Calculated properties

[harmonic transition-state theory on rev-vdW-DF2] dissociation of adsorbed CH3CH into CH3C* and H* on Al-terminated Al3Ti(110) (remark: this method missed its lab check on barriers): log10 kf(200 °C) in s⁻¹ = 9.2, log10 kf(300 °C) in s⁻¹ = 9.9, log10 kf(400 °C) in s⁻¹ = 10.4, base-10 logarithm of the per-site reverse rate constant in s⁻¹ at 300 °C and unit coverages = 10.8
[r²SCAN+rVV10] (2×2)-O_hcp/Ru(0001) at θ_O = 0.25, C atom (bonded to H, O and C) of intact adsorbed MeCHO, adsorbate coverage of 0.99 per nm²: C–H bond length = 1.10 Å, C–O bond length = 1.23 Å, C–C bond length = 1.48 Å, vertical offset Δz from the highest non-H atom of the pre-adsorption surface = 1.8 Å
[PBEsol + non-self-consistent spin-orbit coupling on rescaled r²SCAN geometries] PtSi (Pnma), free-standing 0.6 nm thick (001) film, 8 atomic layers, both faces Si-terminated and cut 0.66 Å above the next Pt layer, 300 K, current along [010] (remark: not checked against measurements): ballistic conductance per unit width at E − EF = -0.2 eV = 7.38 G₀/nm, ballistic conductance per unit width at E − EF = -0.1 eV = 7.06 G₀/nm, ballistic conductance per unit width at E − EF = +0.1 eV = 6.65 G₀/nm, ballistic conductance per unit width at E − EF = +0.2 eV = 6.25 G₀/nm
[PBEsol + Boltzmann transport with a constant mean free path] CrB-type YGe (Cmcm, No. 63), r2SCAN cell and atomic positions, with b > a > c (remark: not checked against measurements): orbital MR (B ⊥ I, Bλ = 100 T nm, three-axis average) = 1.0 %, orbital MR (B ⊥ I, Bλ = 1000 T nm, three-axis average) = 31 %, longitudinal orbital magnetoresistance Δρ/ρ at Bℓ = 100 T nm, averaged over three axes = 0.51 %, longitudinal orbital magnetoresistance Δρ/ρ at Bℓ = 1000 T nm, averaged over three axes = 17 %